DFT results

PET-OMAD-S (machine-learned potential) run on Hg4SSe2Te in I-42m finished: mean atomic volume = 29.3 Å3/atom
DFT (r2SCAN) run on Ga7P5Sb2 in R3m finished: mean atomic volume = 22.5 Å3/atom
DFT (LDA) run on CaRh3Sn2 in P6/mmm finished: mean atomic volume = 18.8 Å3/atom
DFT (LDA) run on MgHg2Te3 (magnesium mercury telluride) in Imm2 finished: mean atomic volume = 32.9 Å3/atom
DFT (r2SCAN) run on intermetallic Ti6W5Al in Immm, ε_[100] = +1.5%, uniaxial finished: mean atomic volume = 16.1 Å3/atom
PET-OMat-S (machine-learned potential) run on intermetallic Fe3Al2 in Fdd2, -1.6% (010) biaxial strain finished: mean atomic volume = 12.2 Å3/atom
MACE-MPA-0 (machine-learned potential) run on intermetallic Pt8Li in I4/mmm finished: mean atomic volume = 15.2 Å3/atom
DFT (PBEsol) run on Al3Ga2N3P2 in R3m finished: mean atomic volume = 14.1 Å3/atom